Ta3Pt2 (I4/mmm, No. 139) by RPA@r2SCAN -> E_form -0.5 eV per atom
Sr3ZnTaNbO9 (P3m1) by MACE-MPA-0 (machine-learned potential) -> E_form -2.9 eV per atom